DFT results

[HISS] substitutional C on an O site with added H near the amorphous SiO2/amorphous InGaZnO4 interface, d_int = 1.2 Å (in a-SiO2, from interface #1) (remark: one site in one model; the same calculation in HSE06 missed its lab check): ε(0/-1) − E_VBM, a-InGaZnO4 = 3.22 eV
[HSE06] N on O's site with added H near the interface of amorphous Al2O3 on amorphous InGaZnO4, 6.6 Å into the amorphous InGaZnO4 from interface 2 (remark: one site in one model; one charge is only metastable; the glass itself may hold the carrier; the passivant doesn't stay bonded at the defect; includes a wider rearrangement of the stack; an unsure charge correction; its depth differs with its charge; this method missed its lab check): ε(+6/+5) − E_VBM, a-InGaZnO4 = 3.46 eV
[r2SCAN] substitutional C on an O site with added H near the amorphous HfO2/amorphous InGaZnO4 interface, d_int = 6.7 Å (in a-InGaZnO4, from interface #1) (remark: one site in one model; a metastable level in HSE06; the glass itself may hold the carrier; the passivant doesn't stay bonded at the defect; includes a wider rearrangement of the stack; the same calculation in HSE06 missed its lab check): ε(+1/0) − E_VBM, a-InGaZnO4 = 1.24 eV